Simulation summary

Within r²SCAN, the (301) surface of TaPt4 (I4/m) is found to have a surface energy γ of 2.05 J/m².